Sn₂Pd₄Ba₃ (C2/m, #12) / DFT (r2SCAN) / average volume of barium atoms by Bader partitioning: 29.3 Å^3 / average volume of palladium atoms by Bader partitioning: 28.5 Å^3 / average volume of tin atoms by Bader partitioning: 29.1 Å^3
W₂V₂Nb₃ (C2/m, #12) / DFT (r2SCAN) / mean atoms-in-molecules (AIM) charge on Nb: 0.24 e / mean atoms-in-molecules (AIM) charge on V: 0.40 e / mean atoms-in-molecules (AIM) charge on W: -0.76 e